Simulation summary

amorphous In-Ga mixed oxide with a molar In-to-Ga ratio of 1:5, Ga atom (bonded to 5 O; 3.71 Å from the defect) at interstitial H (charge -1; as H on metal; nearest metals Ga at 1.7 Å, In at 1.8 Å, Ga at 2.3 Å, In at 2.8 Å and Ga at 3.6 Å) / r2SCAN (remark: such values missed their lab check; a learned potential made the glass; usually not the lowest form at this charge) / ⁷¹Ga quadrupolar coupling constant C_Q: 19.7 MHz / EFG asymmetry parameter η: 0.84
anatase TiO2 (I41/amd), N on O's site next to N on O's site, charge +1, spin 1/2, about Cs symmetry, nucleus: Ti with 4 O at 1.84 to 1.93 Å and 2 N at 1.90 to 2.23 Å, 2.23 Å from the atom with the most spin / r2SCAN on HSE06 geometries (remark: this charge is never the stable one) / Voronoi atomic spin population ρ: 0.010 electrons
amorphous phase of In-Ga-Zn-O with 1:2:1 cation stoichiometry, Zn atom (with a share of the trapped electrons; neighbours O at 1.95, 1.97 and 2.00 Å; nearest metal In at 2.64 Å; 5.17 Å from the defect) at interstitial H (charge -1; as a hydroxyl; nearest metals In at 2.6 Å, In at 2.6 Å, Ga at 2.7 Å, Ga at 2.8 Å and Ga at 3.0 Å) / LAK ΔSCF on r2SCAN geometries (remark: not checked against measurements; a learned potential made the glass; metals trap two of the electrons, and in HSE06 such forms are almost never as stable as charge +1; includes a lasting rearrangement of the glass; without the cell's charged background, about 0.2 eV higher per unit of positive charge) / EB(Zn 2p) − ⟨EB(Zn 2p, defect-free film)⟩: 0.08 eV
oxygen-vacancy–sulfur complex near the interface of Al2O3-capped GaN(0001), 0.8 Å inside the a-Al2O3 layer, measured from interface 1 with the Ga-face (0001) of GaN / r2SCAN (remark: one site in one model; includes a wider rearrangement of the stack; the same calculation in HSE06 missed its lab check) / ε(+2/0) − E_VBM, GaN: 0.06 eV
alpha-quartz SiO2 (#154), B interstitial defect, net magnetization 0 μB (q = +3), 1 μB (q = +2) / r2SCAN (remark: one charge is never the lowest (negative U); an unsure charge correction; such values missed their lab check) / Franck–Condon shift dFC in charge state +3, from the geometry of charge state +2: 3.38 eV
chemisorbed Si on stepped Rh(211), silicon coverage of 1.4 nm⁻², most stable position / rev-vdW-DF2 / vertical position of Si above the clean surface's outermost atoms: 0.46 Å / shortest d(Si–Rh): 2.37 Å / net Bader charge of Si: 0.69 e
monoclinic ZrO2 (P21/c), Mg on Zr's site next to Ta on Zr's site, charge -2, spin 1/2, about C1 symmetry, nucleus: Ta with 7 O at 2.00 to 2.25 Å, part of the defect and with the most spin / PBEsol on HSE06 geometries (remark: transition-metal guests' couplings missed their lab check; the orbital term is left out, and may be large; the isotropic part lacks core polarization) / anisotropic hf constant b(¹⁸¹Ta) (defined by A∥ = a + 2b): -49.2 MHz
In-site-doped In2O3 (Ia-3) with [Ce]/([Ce] + [In]) = 3.12% (9.5×10²⁰ cm⁻³), periodic supercell, dopant charge state q = 0, site next to 6 O, undoped r2SCAN cell parameters, site point group 2, SOC not included / TASK on r2SCAN geometries (remark: not checked against measurements; another form is close in energy, and other methods may prefer it; dopant states pin the Fermi level, so the carrier count is an estimate) / rigid-band Fermi level above the CBM of the pristine host at the same electron density: 0.607 eV / rigid-band DOS at EF of the host at the same n-type carrier concentration: 9.2e+20 per eV per cm³